r2SCAN run on Ga3WN5 (R3m) finished: E_f = -0.4 eV/atom